compound, case, functional, remark, result
clean Ir(111) single-crystal surface, "ordered monolayer of the thiol C11H24OS (R-SH → RS* + ½ H2, R = 11-hydroxyundecyl)", optB88-vdW on rev-vdW-DF2 geometries, "not checked against measurements; a thicker slab probably binds a little more strongly; a small difference, which magnifies errors", differential reaction energy per molecule from 3.93 to 4.49 molecules/nm² (negative = favorable) -3.0 eV; differential reaction energy per molecule from 4.49 to 5.24 molecules/nm² (negative = favorable) -1.4 eV
bare Pt(111), "ordered monolayer of the sulfonic acid C10H5F17O3S (R-SO3H → RSO3* + ½ H2, R = 1H,1H,2H,2H-perfluorodecyl)", optB88-vdW on rev-vdW-DF2 geometries, "not checked against measurements; a small difference, which magnifies errors", differential reaction energy per molecule from 2.50 to 3.00 molecules/nm² (negative = favorable) -2.3 eV
"clean β-Mo₂N-structure W₂N(001), tetragonal phase", "ordered monolayer of the thiol C12H26S (R-SH → RS* + ½ H2, R = dodecyl)", rev-vdW-DF2, "not checked against measurements; the uncoated surface has a lower, rebuilt form; a small difference, which magnifies errors", differential reaction energy per molecule from 3.64 to 5.46 molecules/nm² (negative = favorable) -3.1 eV
clean RuAl(110), "ordered monolayer of the phosphonic acid C10H6F17O3P (R-PO(OH)2 → RPO3H* + ½ H2, R = 1H,1H,2H,2H-perfluorodecyl)", rev-vdW-DF2, "not checked against measurements; r2SCAN+rVV10's magnetism here may be an artefact; a small difference, which magnifies errors", differential reaction energy per molecule from 2.28 to 2.66 molecules/nm² (negative = favorable) -2.4 eV; differential reaction energy per molecule from 2.66 to 3.19 molecules/nm² (negative = favorable) -3.4 eV